Computed values

We ran r2SCAN+rVV10 on perovskite CaZrO3 ((001) film at +2% biaxial strain, space group P21/m, pseudocubic axes a ≤ b) (remark: this method missed its lab check; r2SCAN+rVV10 missed a lab check of how strain shifts anatase's soft mode) and found that its soft-mode frequency along the a axis is 113 1/cm, its b-axis soft-mode frequency is 70 1/cm, its soft-mode wavenumber along c is 242 1/cm, its soft-mode fraction of the ionic dielectric constant along a is 0.36, its proportion of the ionic dielectric response along b arising from the soft phonon is 0.75 and its Δε_soft/ε_ion along c is 0.12.
When a rutile TiO₂ supercell (8 formula units) containing 2 interstitial Li plus 2 Y substituting for Ti (most stable configuration found, cell and ions fully relaxed, C2 symmetry, ideal rutile axes (a ≤ b)) is calculated with LDA (remark: the same calculation in r2SCAN+rVV10 missed its lab check; functionals disagree on how polar it is; the cell is polar, so this may be a frozen ferroelectric's response; undoped rutile TiO2 comes out much too soft), the soft-mode frequency along the a axis is 216 1/cm, the b-axis soft-mode frequency is 216 1/cm, the soft-mode wavenumber along c is 63 1/cm, the soft-mode fraction of the ionic dielectric constant along a is 0.44, the proportion of the ionic dielectric response along b arising from the soft phonon is 0.42 and the Δε_soft/ε_ion along c is 0.22.
We ran r2SCAN+rVV10 on anatase-type TiO₂ with Zr occupying 1 of the Ti sites in 8 formula units ((101) film at +2% biaxial strain, space group P1, the ideal anatase cell's axes) (remark: this method missed its lab check; the cell is polar, so this may be a frozen ferroelectric's response; r2SCAN+rVV10 missed a lab check of how strain shifts anatase's soft mode) and found that its soft-mode frequency along the a axis is 113 1/cm, its b-axis soft-mode frequency is 128 1/cm, its soft-mode wavenumber along c is 292 1/cm, its soft-mode fraction of the ionic dielectric constant along a is 0.28, its proportion of the ionic dielectric response along b arising from the soft phonon is 0.14 and its Δε_soft/ε_ion along c is 0.24.
We ran PBEsol on Ga-substituted rutile TiO₂ (8-f.u. supercell, 2 Ga_Ti, 1 oxygen vacancy) ((001) film at a biaxial strain of 0%, lowest-energy atomic arrangement found, space group P1, ideal rutile basis with a ≤ b) (remark: the same calculation in r2SCAN+rVV10 missed its lab check; functionals disagree on whether it's polar; the cell is polar, so this may be a frozen ferroelectric's response; r2SCAN+rVV10 missed a lab check of how strain shifts anatase's soft mode; undoped rutile TiO2 comes out much too soft) and found that its soft-mode frequency along the a axis is 61 1/cm, its b-axis soft-mode frequency is 61 1/cm, its soft-mode wavenumber along c is 135 1/cm, its soft-mode fraction of the ionic dielectric constant along a is 0.16, its proportion of the ionic dielectric response along b arising from the soft phonon is 0.35 and its Δε_soft/ε_ion along c is 0.23.
We ran LDA on TiO₂ in the rutile structure with Hf occupying 1 of the Ti sites in 8 formula units ((110) epilayer with 0% strain along both in-plane directions, space group C2/m, axes as in undistorted rutile, ordered a ≤ b) (remark: the same calculation in r2SCAN+rVV10 missed its lab check; for one orientation of the dopants; r2SCAN+rVV10 missed a lab check of how strain shifts anatase's soft mode; undoped rutile TiO2 comes out much too soft) and found that its soft-mode frequency along the a axis is 50 1/cm, its b-axis soft-mode frequency is 50 1/cm, its soft-mode wavenumber along c is 84 1/cm, its soft-mode fraction of the ionic dielectric constant along a is 0.34, its proportion of the ionic dielectric response along b arising from the soft phonon is 0.34 and its Δε_soft/ε_ion along c is 0.46.
When TiO₂ (rutile) ((001) epilayer with -0.5% strain along both in-plane directions, space group P42/mnm, axes as in undistorted rutile, ordered a ≤ b) is calculated with LDA (remark: the same calculation in r2SCAN+rVV10 missed its lab check; r2SCAN+rVV10 missed a lab check of how strain shifts anatase's soft mode; undoped rutile TiO2 comes out much too soft), the soft-mode frequency along the a axis is 138 1/cm, the b-axis soft-mode frequency is 138 1/cm, the soft-mode wavenumber along c is 133 1/cm, the soft-mode fraction of the ionic dielectric constant along a is 0.97, the proportion of the ionic dielectric response along b arising from the soft phonon is 0.97 and the Δε_soft/ε_ion along c is 1.
We ran PBEsol on TiO₂ (rutile) ((111) film clamped to the lattice of SnO2, space group Cc, the ideal rutile cell's axes a ≤ b) (remark: the same calculation in r2SCAN+rVV10 missed its lab check; the cell is polar, so this may be a frozen ferroelectric's response; r2SCAN+rVV10 missed a lab check of how strain shifts anatase's soft mode; undoped rutile TiO2 comes out much too soft) and found that its soft-mode frequency along the a axis is 96 1/cm, its b-axis soft-mode frequency is 96 1/cm, its soft-mode wavenumber along c is 98 1/cm, its soft-mode fraction of the ionic dielectric constant along a is 0.34, its proportion of the ionic dielectric response along b arising from the soft phonon is 0.34 and its Δε_soft/ε_ion along c is 0.42.
When the Ruddlesden-Popper phase Ca₃Ti₂O₇ (Cmc21, zero stress, ideal RP cell axes, a ≤ b) is calculated with r2SCAN+rVV10 (remark: this method missed its lab check; the cell is polar, so this may be a frozen ferroelectric's response), the soft-mode frequency along the a axis is 127 1/cm, the b-axis soft-mode frequency is 127 1/cm, the soft-mode wavenumber along c is 217 1/cm, the soft-mode fraction of the ionic dielectric constant along a is 0.28, the proportion of the ionic dielectric response along b arising from the soft phonon is 0.28 and the Δε_soft/ε_ion along c is 0.24.